DFT results

According to MACE-MPA-0 (machine-learned potential), Nb2MoN3 (P-6m2) (ε_[1-100] = -3%, uniaxial) has an energy relative to the unstrained cell of 12.16 meV/atom and a uniaxial stress, positive in tension of -12.63 GPa.
At the GW (G₀W₀@PBE) level, TiSiO4 (Cmmm) (external pressure of 5 GPa) shows a theoretical band gap of 2.90 eV.
According to MACE-MPA-0 (machine-learned potential), Pt2Ni2GeSi3 (Pm) has a formation energy of -0.52 eV per atom.
According to MACE-MPA-0 (machine-learned potential), a sheet of HfSnSe2Te2 (+1% biaxial strain in its plane) has an energy relative to the unstrained cell of 1.721 meV/atom and a mean in-plane stress, positive in tension of 0.583 N/m.
According to PBE+U, La3SnVO8 (Cmcm) has a volume of 16.1 Å³ per atom.
According to TPSS, Ba2FeTaO6 (Fm-3m) (remark: doubtful: it includes the strain energy of another functional's geometry) has a formation energy of -2.53 eV per atom.
At the WC level, HfVSe4 (Cmmm) shows a magnetic moment of 0.18 μB per atom.
At the rSCAN level, MoSbS3 (P3m1) (remark: doubtful: it includes the strain energy of another functional's geometry) shows a formation energy of -0.17 eV per atom.
At the MACE-MPA-0 (machine-learned potential) level, Bi2RuFeO6 (R3) (-1.6% uniaxial strain along [0001]) shows a volume of 12.9 Å³ per atom.
According to DFT (PBE), AlTaO4 (Cmc21) (-1.5% uniaxial strain along [001]) has an energy relative to the unstrained cell of 0.915 meV/atom and a uniaxial stress, positive in tension of -1.653 GPa.
According to RPBE, an atomically thin sheet of HfPtS4 (+1% in-plane biaxial strain) has an energy relative to the unstrained cell of 1.663 meV/atom and a mean in-plane stress, positive in tension of 0.778 N/m.
According to DFT (PBEsol), PbZrO3 (Amm2) (ε_[100] = -1.6%, uniaxial) has a theoretical band gap of 2.60 eV.